First-principles data

At the r2SCAN on HSE06 geometries level, the (F$_{O}$ + F$_{i}$) complex in monoclinic hafnium oxide (charge -1, spin 1/2, on the O site with 3 Hf at a mean 2.08 Å, about C1 symmetry, nucleus: Hf with 7 O at 2.07 to 2.30 Å, 3.27 Å from the atom with the most spin) (remark: hardly checked against measurements for such a metal; the orbital term is left out, and may be large; the isotropic part lacks core polarization) shows a Hf-177 isotropic HFCC of -21.8 MHz and a ¹⁷⁷Hf anisotropic hyperfine parameter b (A∥ = a + 2b) of 4.18 MHz.